Calculated properties

According to r2SCAN+rVV10, a surface Ru atom (bonded to 9 Ru, and to C of the adsorbate; level with the adsorbate-free surface's top heavy atom; one of 3 alike) beside intact adsorbed aniline on uncovered (0001) face of ruthenium (coverage 0.99 per nm²) has a shortest bond length Ru-Ru of 2.58 Å, a longest bond length Ru-Ru of 2.78 Å and a bond length Ru-C (to the adsorbate) of 2.15 Å.

According to binary-encounter-Bethe (BEB) theory on Hartree-Fock orbitals with an ωB97M-V threshold, gaseous WOF4(NHMe2) (name: (dimethylamine)tetrafluorooxotungsten) (remark: not checked against measurements; Hartree-Fock's electronic state may differ from DFT's) has a total electron-impact ionization cross section at 100 eV of 15.1 Å², a total electron-impact ionization cross section at 200 eV of 13.4 Å², a total electron-impact ionization cross section at 500 eV of 8.64 Å² and a total electron-impact ionization cross section at 1000 eV of 5.44 Å².

According to scalar-relativistic r2SCAN, an isolated pair of neutral Sc and Hg atoms (lowest electronic state found, spin-unrestricted) has a net number of unpaired spins (2.2 Å apart) of 3, a net number of unpaired spins (2.4 Å apart) of 3 and a net number of unpaired spins (2.6 Å apart) of 3.

According to r2SCAN-D4//ωB97X-D3(BJ), the gas-phase reaction Mo(MeCp)(CO)2(NO) + Si(OH)4 → Mo(OSi(OH)3)(CO)2(NO) + MeCpH (second reactant: a molecular model of a silanol, in a model with no Si-H; surface modeled: silica; MeCpH: 1-methylcyclopentadiene) (remark: not checked against measurements; the new group bends back onto the metal, which a surface may not allow) has a reaction enthalpy at 298 K of 98.4 kJ/mol.

According to optB88-vdW//rev-vdW-DF2, the reaction Ti(N(CH3)2)2(NH3)Cl2* → Ti(N(CH3)2)2(HCl)(NH2)Cl* on N/Ti-terminated TiN(100) (remark: the same calculation in rev-vdW-DF2 missed its lab check; probably too high; no saddle, and the path may rise further) has an energy of the proposed path's top above the adsorbed reactant of 3.02 eV.

At the HSE level, the polar Pca2₁ phase of Hf₀.₅Zr₀.₅O₂ with 6.25 cat.% Gd and 6.25 cat.% Ta (stress-free, one quasi-random Hf14Zr14Gd2Ta2O64 cell) (remark: not checked against measurements) shows a lattice constant a of 5.268 Å, a lattice constant b of 5.063 Å and a lattice constant c of 5.088 Å.

At the PBEsol ΔSCF on r2SCAN+rVV10 geometries level, a surface Ga atom (bonded to 3 N, and to O of the adsorbate; 0.1 Å below the adsorbate-free surface's top heavy atom) beside reacted MoO2Cl2 (split into ClMoO2 (on Ga and N) and Cl (on Ga)) on clean GaN(10-10) (coverage 1.01 per nm²) (remark: its lab check passed, but had no case like this; its calibration, in a metal, may not carry over; other products may be lower) shows a core-level Ga 2p3/2 binding energy (from the vacuum level of the adsorbate-free surface, calibrated to one measured line) of 1121.72 eV.

At the DD-r2SCAN + one-dimensional multiphonon theory with HSE06 coupling level, the Se_O defect in monoclinic hafnium dioxide (on the O site with 3 Hf neighbours at a mean 2.08 Å, net spin 1 μB at charge +1 and 0 μB at charge 0) (remark: it has rearranged away from the named sites; one charge is never the lowest (negative U); the host also self-traps holes; from an extrapolated curve; such values missed their lab check badly, and real capture can be far faster) shows a direct multiphonon capture cross-section at 300 K (hole capture at charge 0) of 8e-22 cm².

According to r2SCAN on r2SCAN+rVV10 geometries, a C atom (in C4H8O; bonded to H, O and C, and to O of the surface) of reacted butanal (inserted into a surface Si-O bond) on amorphous SiO₂ with a surface fluorine density of 4.1 nm⁻² (coverage 0.69 per nm²) (remark: one small patch, and a learned potential made the glass; the surface is metastable, as it has a lower form; other products may be lower) has a Bader charge of C (ground state) of 1.05 e, a Bader charge of C (with the core hole, counting its charge) of -0.01 e and an adsorbate's gain of Bader electrons with the core hole (which overstates the charge transfer) of 0.61.

At the HSE06-D3(BJ) on r2SCAN+rVV10 geometries level, bilayer ZrSe₂ (antiparallel, midway between AbC AcB and AbC BaC) (at -4% biaxial strain, sites lettered from the bottom, anions in capitals) (remark: not checked against measurements; sensitive to the layer spacing, which this method didn't relax) shows an energy relative to AbC AcB stacking of 18.97 meV per unit cell.

According to r²SCAN, an N dangling bond (backed by two Ga and one Al) near the interface of Si₃N₄ on the polar faces of Al₀.₂₅Ga₀.₇₅N (0.9 Å into the Al0.25Ga0.75N from interface 2, the N face, (000-1), of Al0.25Ga0.75N against Si3N4, total charge 0, reaction: N• + H2 → N-H + H) (remark: one path at one site in one model; the released atom ends up bonded, not free; only H's modes are counted; not checked against measurements) has a zero-point correction to the forward barrier (with hydrogen) of -0.077 eV, a zero-point correction to the forward barrier (with deuterium) of -0.054 eV, a zero-point correction to the reverse barrier (with hydrogen) of -0.196 eV, a zero-point correction to the reverse barrier (with deuterium) of -0.138 eV, a zero-point correction to the reaction energy (with hydrogen) of 0.119 eV and a zero-point correction to the reaction energy (with deuterium) of 0.084 eV.

According to r²SCAN, an O atom (bonded to 2 Ga and 1 Zn; 2.76 Å from the defect) at an O vacancy (charge +2; the missing O was bonded to 1 In and 2 Ga; nearest metals Ga at 2.3 Å, In at 2.3 Å, Ga at 2.8 Å, Ga at 3.2 Å and Ga at 3.2 Å) in amorphous oxide with a metal composition of In:Ga:Zn = 1:3:2 (remark: such values missed their lab check; a learned potential made the glass) has a quadrupole coupling C_Q of ¹⁷O of 6.00 MHz and a field-gradient asymmetry η of 0.22.

At the rev-vdW-DF2//r2SCAN+rVV10 level, the reaction O-H* + Ru(chd)(CO)3 → O-Ru(CO)3(chd·H)* (Ru(chd)(CO)3 = tricarbonyl(1,3-cyclohexadiene)ruthenium) on non-crystalline TiO₂ with 4.1 surface OH groups per square nanometer (1.46 nm² cell) (remark: r2SCAN+rVV10 missed its lab check on barriers; one patch of a glass that a learned potential made) shows an activation barrier (from the adsorbed state) of 0.91 eV and a transition-state energy (relative to the separated reactants) of 0.11 eV.

At the RPBE level, Cu₄MgY (F-43m) (remark: not checked against measurements) shows a product ρλ of resistivity and mean free path (constant mean free path) of 13.4 ×10⁻¹⁶ Ω m².

According to r2SCAN+rVV10, BaZrO₃ in the ilmenite (FeTiO3-type) structure (stress-free, space group R-3) (remark: not checked against measurements; the ilmenite-type cell's phonons weren't tested) has a mean bond length of Ba of 2.685 Å, an effective coordination number of Ba of 5.9, a mean bond length of Zr of 2.111 Å and an effective coordination number of Zr of 5.9.

At the HSE06 on r2SCAN geometries level, an O atom (neighbours Zn at 1.92 Å (which has 5 O), Zn at 1.94 Å (4 O), Zn at 1.99 Å (5 O), Zn at 2.00 Å (5 O); 2.33 Å from the defect) at interstitial H (charge 0; as H on metal; nearest metals Zn at 1.8 Å, Zn at 2.4 Å, Ga at 2.7 Å, Ga at 2.8 Å and In at 3.3 Å) in amorphous In-Ga-Zn oxide (In:Ga:Zn = 1:3:6) (remark: a learned potential made the glass; the structure isn't a minimum in HSE06; this form is never the stable one in HSE06) shows an isotropic ¹⁷O hyperfine coupling of -57.0 MHz, a principal ¹⁷O hyperfine value (smallest in size) of -33.0 MHz, a principal ¹⁷O hyperfine value (middle in size) of -34.0 MHz and a principal ¹⁷O hyperfine value (largest in size) of -103 MHz.